formula & system & functional & remark & ¹¹⁵In C_Q [MHz] & EFG asymmetry parameter η \\
\hline
low-density a-InGaZnO$_{4}$ (ρ = 5.53 g/cm³) & In atom (bonded to 6 O; 3.42 Å from the defect) at interstitial H (charge -1; as a hydroxyl; nearest metals In at 2.6 Å, Ga at 2.6 Å, Ga at 3.1 Å, In at 3.3 Å and Ga at 3.4 Å) & r2SCAN & such values missed their lab check, which had only other elements; a learned potential made the glass; metals trap two of the electrons, and in HSE06 such forms are almost never as stable as charge +1 & 191 & 0.41 \\